Computed values

Calculations on rhombohedral GeTe (compare: structure) with LDA against the same structure relaxed again yield a LDA energy above the lower-energy polymorph in the trial report of -18 meV/atom.
With LDA against the same structure relaxed again, we obtain for rock-salt ScS [Fm-3m, no. 225] (compare: structure) a LDA energy above the lower-energy polymorph in the trial report of 19 meV/atom.